Simulation summary

## zinc-blende MgS
PBEsol, with HSE06's band energies results
acoustic-phonon contribution to the hole resistivity, to the nearest 5%: 30 %
momentum scattering time of holes: 9 fs
μ_h (best axis, full matrix elements): 9 cm² V⁻¹ s⁻¹
abs(S) at n_h = 10¹⁸ cm⁻³ (same model): 630 μV/K
hole density-of-states effective mass (HSE06 bands): 3.53 mₑ
weighted hole mobility μ(m*_DOS/m_e)^(3/2): 57 cm² V⁻¹ s⁻¹

## defect chalcopyrite ZnAl2Te4, carriers: holes
PBEsol, with HSE06's band energies results
acoustic-phonon contribution to the hole resistivity, to the nearest 5%: 10 %
hole density-of-states effective mass (HSE06 bands): 0.79 mₑ